Simulation summary

Compound & Symmetry & Case & Theory & Remark & Result \\
\hline
zinc-blende gallium arsenide & F$\bar{4}$3m & beryllium at the gallium position paired with antisite gallium on the arsenic sublattice, charge -1, C3v symmetry, atom: the defect's Be, with 3 As as neighbours & r²SCAN & - & Einstein frequency along the stiffest axis (all other atoms fixed) 531 cm⁻¹; middle principal Einstein frequency of the atom with the rest of the lattice held fixed 531 cm⁻¹; Einstein wavenumber along the softest principal axis (all other atoms fixed) 289 cm⁻¹ \\
zinc-blende SiGe & - & iron at the silicon position, an ordered alloy, charge 0, spin 2, about C3v symmetry, nucleus: Ge with 4 Si at 2.39 to 2.40 Å, 6.06 Å from the atom with the most spin, mean of 6 alike & PBEsol on HSE06 geometries & not a gapped ground state in this method & spin-up minus spin-down electron count in the atom's Voronoi cell 0.018 electrons \\
bare MgO(100) & - & ordered monolayer of the sulfonic acid C4H10O3S (R-SO3H → RSO3* + H*, R = butyl, H* on a surface anion), 3.25 molecules per nm², 2 per cell & r2SCAN+rVV10 on rev-vdW-DF2 geometries & this kind of calculation missed its lab check; such changes were mostly too negative & work function change upon coating (vacuum level shift, no band bending) 1.40 eV \\
a-In-Zn-O (cation ratio In:Zn = 1:2) & - & O atom (neighbours Zn at 1.95 Å (which has 4 O), Zn at 2.03 Å (4 O), Zn at 2.06 Å (4 O), In at 2.18 Å (6 O)), defect-free, quenched sample 6 & r²SCAN & not checked against measurements; a learned potential made the glass & initial-state O 1s core-level shift (CLS) from the mean O binding energy in the defect-free film 0.32 eV \\
nickel disilicide (NiSi$_2$) & Fm$\bar{3}$m & molybdenum at the silicon position, rich limits set by the pure elements or spontaneous vacancies, ignoring other compounds & PBEsol on r2SCAN geometries & not checked against measurements & solution energy of Mo under Ni-rich conditions, relative to bulk Mo 0.64 eV; solution energy of Mo under Si-rich conditions, relative to bulk Mo 1.32 eV \\
elementary step CCOH* → CCO* + H* at the Al/Ru-terminated (110) surface of RuAl & - & - & RPBE//rev-vdW-DF2 & - & transition-state energy relative to the adsorbed reactant 1.04 eV \\
amorphous In-Ga-Zn oxide (In:Ga:Zn = 1:2:1) & - & Ga atom (bonded to 5 O; 3.63 Å from the defect) at an O vacancy (charge 0; the missing O was bonded to 1 In and 2 Zn; nearest metals Zn at 1.6 Å, In at 1.6 Å, Zn at 1.9 Å, Ga at 3.4 Å and Ga at 3.6 Å) & HSE06 on r2SCAN geometries & such values missed their lab check; a learned potential made the glass & ⁷¹Ga NMR quadrupolar coupling parameter C_Q 14.9 MHz \\
ZrN & Fm-3m & under a constant hydrostatic pressure of 8 GPa, in tension along [100], other stresses relaxed, stress and strain counted from the hydrostatic state & GGA-PBEsol & not checked against measurements; in r2SCAN an instability sets in before the peak & ideal tensile strength (ITS, first local maximum in true stress) 37.7 GPa; ε$_{eng}$ at peak tensile stress 12.5 % \\
amorphous In-Ga-Zn oxide (In:Ga:Zn = 2:3:1) & - & In atom (bonded to 4 O at 2.02 to 2.08 Å), defect-free, quenched sample 7 & r2SCAN with semicore states & such values missed their lab check, which had only other elements; a learned potential made the glass; the sign means little, as η is near 1 & ¹¹⁵In C_Q -127 MHz \\
monoclinic hafnia & - & calcium at the hafnium position paired with interstitial hydrogen, charge 0, spin 1/2, about C1 symmetry, nucleus: Hf with 7 O at 2.07 to 2.16 Å, 2.07 Å from the atom with the most spin & DD-PBE0 on HSE06 geometries & this charge is never the stable one; the isotropic part lacks core polarization & isotropic hyperfine coupling constant of ¹⁷⁷Hf -22.2 MHz; dipolar ¹⁷⁷Hf hyperfine coupling constant T (A∥ = a$_{iso}$ + 2T) 0.82 MHz \\
adsorbed SiH$_2$ on the mixed Ru/Si-terminated (110) surface of CsCl-type RuSi with a precoverage of 14.4 Si atoms per nm² & - & 0.97 nm² cell & rev-vdW-DF2 & the surface itself rearranges & q$_{ads}$ (Bader) 0.09 e; Δφ on adsorption -0.05 eV; wavenumber of the stiffest harmonic adsorbate mode 2138 cm⁻¹ \\
gallium selenide (GaSe) & P6$_3$/mmc & (0001) facet, β-GaS-type structure, 16.1 Å slab, relaxed in the 1×1 cell, cut between atomic planes 3.31 Å apart, with Se outermost on both sides, for the Ga atom 1.16 Å below the outermost atom & r2SCAN+rVV10 & - & outward relaxation relative to the bulk-terminated position 0.00 Å; lateral displacement relative to the bulk-terminated position 0.00 Å; partial charge from Bader analysis 0.74 e; nearest-neighbor Ga-Ga distance 2.434 Å \\
gaseous Hf(vinyl)(NMe2)3⁻ & - & doublet, anion of: tris(dimethylamido)(vinyl)hafnium & ωB97X-D3(BJ) & the ion is at best metastable & center–ligand internuclear distance R(Hf–C) 2.102 Å; min. Hf-N distance (centre to ligand) 2.100 Å; longest center-to-ligand Hf–N distance 2.109 Å; θ$_{min}$(C–Hf–N) 108 degrees; maximum C-Hf-N angle 118 degrees; smallest N–Hf–N valence angle 106 degrees \\
beta-silicon nitride & - & germanium at the silicon position paired with interstitial hydrogen, net spin 0 μB at charge +1 and 1 μB at charge 0 & HSE06 + one-dimensional multiphonon theory & it has rearranged away from the named sites; one charge is never the lowest (negative U); one vibration describes it poorly; such values missed their lab check badly, and real capture can be far faster & hole-capture cross section of the 0 charge state at room temperature, direct multiphonon process 1e-18 cm²; hole-capture cross section of the 0 charge state at 150 K, direct multiphonon process 1.1e-18 cm²; hole-capture cross section of the 0 charge state at 450 K, direct multiphonon process 1.3e-18 cm²; direct multiphonon hole capture coefficient at room temperature for the defect in charge state 0 1.2e-11 cm³/s; activation energy of the hole capture cross section near 300 K for charge state 0 0.01 eV \\
a-In-Ga-O (cation ratio In:Ga = 3:1) & - & In atom (bonded to 5 O; 2.83 Å from the defect) at an O vacancy holding one H (charge +1; as H on metal; the missing O was bonded to 3 In; nearest metals In at 2.2 Å, In at 2.5 Å, In at 2.6 Å, In at 2.8 Å and Ga at 3.0 Å) & LAK on r2SCAN geometries & such values missed their lab check, which had only other elements; a learned potential made the glass & ¹¹⁵In C_Q 199 MHz \\
single Mg adatom on clean InAs(110) & - & - & transition-state theory on rev-vdW-DF2 with r2SCAN+rVV10's prefactor & the same calculation in r2SCAN+rVV10 missed its lab check on barriers; the adatom is metastable, as it's lower once it enters or rearranges the surface & per-path rate constant for hopping in the lowest-barrier direction at 25 °C 130 s⁻¹; per-path rate constant for hopping in the lowest-barrier direction at 100 °C 17000 s⁻¹; per-path rate constant for hopping in the lowest-barrier direction at 250 °C 4.7e+06 s⁻¹; per-path rate constant for hopping in the lowest-barrier direction at 400 °C 1.1e+08 s⁻¹ \\